First-principles data

formula	symmetry	case	theory	remark	result
a-SiO$_{2}$ with 4.1 surface OH sites per nm²	-	band of the rock of CH3 bonded to Si (the highest in wavenumber of 3 such; 2 modes per cell) at the reacting site after the step O-H* + SiMe3(NEt2) → O-SiMe2(NEt2)* + CH4, 1.5 nm² supercell	PBEsol	such values missed their lab check in r2SCAN+rVV10; one small patch, and a learned potential made the glass; the product may have lower forms	intensity-weighted average harmonic wavenumber 804 cm⁻¹
otherwise H-covered Si(001)-2×1	-	band of the antisymmetric deformation of GeH3 bonded to Ge (2 modes per cell) at the reacting site after the step Ge2H6(g) → Ge2H5* + H* (at the two atoms of one dimer (bare Si and bare Si)), 2.4 nm² cell	PBEsol	the product may have lower forms	intensity-weighted average harmonic wavenumber 840 cm⁻¹
Ge	-	complex of H at an interstitial site and C on a lattice site, at the measured lattice, charge 0, C3v symmetry, local vibrational mode: the highest of 4, mainly a stretch of C-H	PBEsol	-	harmonic vibrational frequency (64-site supercell, single k-point) 2599 cm⁻¹
Mo(110) bearing 0.5 ML O at threefold hollow sites in a (2×1) arrangement	-	gain peak (mostly the umbrella of CH3 bonded to Si) in the infrared difference spectrum (after less before, reacting groups only, field normal to the surface, 20 cm-1 line width) of the step SiMe3(NMe2) → SiMe3* + NMe2*, 1.1 nm² supercell	r2SCAN+rVV10	such values missed their lab check in r2SCAN+rVV10; the product may have lower forms	harmonic vibrational wavenumber ν̃ 1270 cm⁻¹
2H-Se$_{2}$W	P6$_{3}$/mmc	complex of a Ta dopant on a W site and a N dopant on a Se site, 2H polytype, at the measured lattice, charge 0, Cs symmetry, local vibrational mode: the highest of 4	RPBE	-	ω$_{harm}$ 596 cm⁻¹
β-Si3N4(0001) with 6.0 NH2 and 6.0 NH per nm²	-	band of the antisymmetric N-C stretch of CH3 bonded to N (one mode per cell) at the reacting site after the step N-H* + SiMe2(NMe2)2 → N-SiMe2(NMe2)* + HNMe2, 1.5 nm² cell	rev-vdW-DF2	such values missed their lab check in r2SCAN+rVV10; the product may have lower forms	harmonic vibrational wavenumber ν̃ 1161 cm⁻¹
hydroxylated h-La$_{2}$O$_{3}$(0001) (10.0 OH nm⁻²)	-	band of the O-H stretch of weakly hydrogen-bonded OH bonded to three La (the higher in wavenumber of 2 such; one mode per cell) at the reacting site before the step O-H* + O-HfCl3* → (O)2HfCl2* + HCl (earlier: HfCl4 binds at O-H and loses Cl as HCl), 1.2 nm² supercell	rev-vdW-DF2	such values missed their lab check in r2SCAN+rVV10; one of several forms of this termination	harmonic vibrational wavenumber ν̃ 3617 cm⁻¹
o-HfO$_{2}$	Pca2$_{1}$	complex of H at an interstitial site and a missing O atom, charge -3, at a 3-fold site of O, C1 symmetry, local vibrational mode: the 2nd highest of 3	PBEsol at r2SCAN's lattice	the structure may be metastable in r2SCAN	ω$_{harm}$ 1163 cm⁻¹
AlN(10-10) surface with each top-layer Al capped by one OH and each top-layer N by one H	-	gain peak (mostly the Si-O stretch of O bonded to Al and Si) in the infrared difference spectrum (after less before, reacting groups only, field normal to the surface, 20 cm-1 line width) of the step O-H* + SiMe3(NMe2) → O-SiMe3* + HNMe2, 0.9 nm² supercell	r2SCAN+rVV10	the product may have lower forms	harmonic vibrational wavenumber ν̃ 1042 cm⁻¹
GaN	-	complex of a Be dopant on a Ga site and an As dopant on a N site, charge +1, Cs symmetry, local vibrational mode: the 2nd highest of 7	RPBE at r2SCAN's lattice	the structure may be metastable in r2SCAN; the structure changed as it relaxed; may lie within the host's longitudinal optical band	ω$_{harm}$ 778 cm⁻¹
Ir(111) (clean)	-	gain peak (mostly the antisymmetric C-H stretch of CH3 bonded to Pt) in the infrared difference spectrum (after less before, reacting groups only, field normal to the surface, 20 cm-1 line width) of the step Pt(MeCp)Me3 → Pt(MeCp)Me2* + Me*, 1.0 nm² supercell	r2SCAN+rVV10	such values missed their lab check in r2SCAN+rVV10; other bonds also changed, which the equation doesn't show; the product may have lower forms	harmonic vibrational wavenumber ν̃ 3101 cm⁻¹
a-InGaZnO$_{4}$ with 6.9 surface OH sites per nm²	-	band of the bend of OH bonded to Ga and In (mixed with the bend of OH bonded to two Zn; the 4th highest in wavenumber of 4 such; 2 modes per cell) at the reacting site before the step O-SiH2(NEt2)* + H2O → O-SiH2(OH)* + HNEt2 (earlier: SiH2(NEt2)2 binds at O-H and loses NEt2 as HNEt2), 1.2 nm² supercell	r2SCAN+rVV10	such values missed their lab check in r2SCAN+rVV10; one small patch, and a learned potential made the glass	intensity-weighted average harmonic wavenumber 760 cm⁻¹
4H-SiC	P63mc	As on Si's site next to interstitial N, 4H polytype, charge +1, C1 symmetry, local vibrational mode: the 2nd highest of 4	PBEsol at r2SCAN's lattice	-	ω$_{harm}$ 990 cm⁻¹
bare Ru(0001)	-	band of the bend of CH bonded to two C and Ru (mixed with the C-C stretch of CH bonded to two C and Ru; the 4th highest in wavenumber of 7 such; one mode per cell) at the reacting site after the step C5H5* → C5H4* + H* (earlier: Cp is adsorbed alone), 1.0 nm² cell	rev-vdW-DF2	such values missed their lab check in r2SCAN+rVV10; the product may have lower forms	harmonic vibrational wavenumber ν̃ 939 cm⁻¹